Simulation summary

Formula, Case, Theory, Remark, Quadrupole interaction constant C_Q of the ⁷¹Ga nucleus [MHz], Asymmetry parameter η of the electric field gradient tensor
InGaZnO4 in the amorphous state, "Ga atom (bonded to 4 O; 3.35 Å from the defect) at an O vacancy holding one H (charge -1; as H on metal; the missing O was bonded to 2 In and 1 Zn; nearest metals In at 1.9 Å, Zn at 2.2 Å, In at 2.2 Å, Ga at 3.3 Å and Ga at 3.6 Å)", r²SCAN, "such values missed their lab check; a learned potential made the glass; it may ionize in a larger cell; metals trap two of the electrons, and in HSE06 such forms are almost never as stable as charge +1; includes a lasting rearrangement of the glass", -11.4, 0.70